Crystal & Space group & System & Theory & Result \\
\hline
CrFeNi6 & P4/mmm & - & PBEsol & net magnetization 0.8 μB/atom \\
HfZr & P-6m2 & +3% biaxial strain in the (0001) plane, other dimensions held & SevenNet-l3i5 (machine-learned potential) & lowest zone-center optical phonon frequency (negative if imaginary) 70.38 1/cm \\